Y6IrSe3S2 (C2/m) by r2SCAN -> spectral position of the reflectivity minimum 500 nm, minimum reflectance of the dip 21 %